We ran ωB97M-V//r²SCAN+rVV10 on AlMe2(OiPr) adsorbed on bare Si(100), with buckled dimers (p(2×2)) (coverage 0.85 per nm², reacted: split into AlC4H10O (on Si) and CH3 (on Si), 1 Al-C bond opened) (remark: the same calculation in r2SCAN+rVV10 missed its lab check; counts from the monomer, though the vapour can be largely dimers; other products may be lower) and found that its ΔE_ads, reactive, from the gas phase (exothermic < 0) is -3.72 eV.